crystal  symmetry  case  theory  total magnetization of the cell [Bohr magnetons]  maximum atom-resolved spin moment [Bohr magnetons]
Na3BS3  C2/c  P substituting for S (site 2 of 2), 1 in 12  HLE16  1.003  0.452